Calculated properties

We ran optB88-vdW on a neutral Al vacancy in TiAuAl2 (space group P4/mmm) (32-atom cell, from the pure elements) (remark: doubtful: it includes the strain energy of another functional's geometry) and found that its formation energy is 1.89 eV.
When the (010) facet of RuRhPtAl3 (space group Amm2) (8.3 Å thick film) is calculated with DFT-LDA, the density of states within about 0.2 eV of the Fermi level is 0.448 states/eV per atom.
When Ge substituting for Al (site 2 of 3) in ScGa3Al3N7 (space group Cm) (1 in 9) is calculated with DFT-LDA (remark: doubtful: it includes the strain energy of another functional's geometry), the substitution energy is 3.92 eV.
When Cd substituting for Mn in Zr2TiMnS6 (space group R3) (1 in 4) is calculated with GGA-PBEsol, the lattice constant a is 6.189 Å, the lattice constant c is 17.45 Å, the mean distance from the doped site to its 6 nearest neighbours is 2.638 Å and the change in volume per atom is 1.801 %.
We ran r²SCAN on the (001) facet of NbAu2 (space group I4/mmm) (12.1 Å thick film) and found that its surface energy is 1.17 J/m².
We ran DFT-LDA on Ca_Sr in SrMgPdZn (space group R3m) (1-in-13 replacement) (remark: doubtful: it includes the strain energy of another functional's geometry) and found that its substitution energy is 0.03 eV.
We ran HSEsol on a sheet of ZrP2O6F2 (space group P-3m1) (2 layers) and found that its theoretical band gap is 6.05 eV.
We ran HSE on I substituting for S (site 2 of 3) in Cu3PS4 (space group Pmn21) (12.5% I) and found that its theoretical widest gap near the Fermi level is 0.685 eV and its theoretical gap between filled and empty levels is 0.000 eV.
When a two-dimensional crystal of Sb2S2Te (space group R-3m) (1-layer slab) is calculated with HSE06+D3, the ionization energy is 6.21 eV.
We ran rMS-RPBEl on Fe6Al2GaB6 (space group C2/m) and found that its density of states within about 0.4 eV of the Fermi level is 0.253 states/eV per atom, its spin polarisation near the Fermi level is 8.88 % and its largest spin moment on one atom is 1.521 μB.
When AgZn2Ga (space group R3m) is calculated with GGA-PBEsol, the density of states within about 0.2 eV of the Fermi level is 0.275 states/eV per atom and the mean Fermi velocity is 9.985 10⁵ m/s.
When the (010) facet of gallium niobate (space group Pnc2) (9.3 Å thick film) is calculated with GGA-PBEsol, the electron affinity is 5.61 eV.
We ran r²SCAN on the (11-20) facet of Ca3La2 (space group R-3m) (3.7 Å thick film) and found that its density of states within about 0.2 eV of the Fermi level is 1.707 states/eV per atom.
We ran HSE on Nb_Ti (site 3 of 3) in Ti5B6 (space group Cmmm) (1-in-20 replacement) (remark: doubtful: the average over energy may be far from the value at the Fermi level itself, and can even change the other way) and found that its density of states within about 0.4 eV of the Fermi level is 0.291 states/eV per atom.
We ran r²SCAN on Al_Ga in Ti2Ga (space group I4/mmm) (1-in-9 replacement) and found that its lattice constant a is 3.185 Å, its lattice constant c is 9.591 Å, its mean distance from the doped site to its 8 nearest neighbours is 2.768 Å and its change in volume per atom is 0.275 %.
We ran r²SCAN on Ag2ClF2 (space group Fddd) and found that its volume is 16.8 Å³ per atom.
When Li substituting for Ga in YPt6Ga (space group P4/mmm) (1 in 4) is calculated with r²SCAN+SOC (remark: doubtful: it includes the strain energy of another functional's geometry), the substitution energy is 0.21 eV.
We ran GGA-PBEsol on PbSnSTe (space group Pmm2) and found that its theoretical band gap is 0.00 eV.
When BaCo2Si2 (space group I4/mmm) is calculated with MACE-MPA-0 (machine-learned potential), the volume is 19.3 Å³ per atom.
We ran HSE12 on the (001) facet of Nb6Mo5Pt (space group Immm) (6.8 Å thick film) and found that its density of states within about 0.2 eV of the Fermi level is 0.615 states/eV per atom.
When Hg_Ga (site 2 of 4) in Ga4Al4TeSe7 (space group P3m1) (1-in-16 replacement) is calculated with DFT-LDA (remark: doubtful), the net spin moment of the cell is 0.000 μB and the largest spin moment on one atom is 0.000 μB.
We ran r²SCAN+D3(BJ) on As5P3 (space group P1) and found that its mean distance from As to its 3 nearest neighbours is 2.398 Å.
When GaAlSSe2 (space group Cc) is calculated with GGA-PBEsol, the formation energy is -0.74 eV per atom.
We ran GGA-PBEsol on the (010) facet of V5Co (space group Cmmm) (6.1 Å thick film) and found that its density of states within about 0.2 eV of the Fermi level is 1.537 states/eV per atom.
We ran GGA-PBEsol on YPtZnAl2 (space group I4mm) and found that its lowest optical phonon at the zone centre (negative if imaginary) is 85.48 cm⁻¹.
We ran GGA-PBEsol on neutral V_Cr (site 2 of 3) in KCr5Se8 (space group C2/m) (28-atom supercell) (remark: doubtful: it relaxed to a cell whose proportions differ from the given one's by over 8%) and found that its net spin moment of the cell is 24.05 μB and its largest spin moment on one atom is 2.817 μB.
We ran r²SCAN on a (10-10)-oriented slab of Fe3Ga (t ≈ 13 Å, outermost Fe atoms replaced with Ni) and found that its magnetic moment is 1.77 μB per atom.
We ran r²SCAN on Cl_Te (next to 1 Hg and 3 Zn) in BeHg3Zn2Te6 (space group Cm) (1-in-18 replacement) (remark: doubtful) and found that its substitution energy is 0.12 eV.
When the (100) surface of YScSb2 (space group Pmmn) (8.4 Å film) is calculated with PET-MAD-S 1.6 (machine-learned potential), the surface energy is 1.12 J/m².
When Tl_Si (site 1 of 2) in orthorhombic iron disilicide (1-in-16 replacement) is calculated with r²SCAN, the lattice constant a is 10.04 Å, the lattice constant b is 7.797 Å, the lattice constant c is 7.849 Å, the mean distance from the doped site to its 9 nearest neighbours is 2.582 Å and the change in volume per atom is 4.825 %.
We ran GFN1-xTB (tight binding) on As_Se (site 3 of 3) in WMoSSe3 (space group P2/m) (1-in-12 replacement) (remark: doubtful: it relaxed to a cell whose proportions differ from the given one's by over 8%) and found that its theoretical widest gap near the Fermi level is 0.668 eV and its theoretical gap between filled and empty levels is 0.000 eV.
When Nb_W (15-fold site) in W3CoB3 (space group Cmcm) (1-in-18 replacement) is calculated with MACE-MPA-0 (machine-learned potential), the substitution energy is -0.73 eV.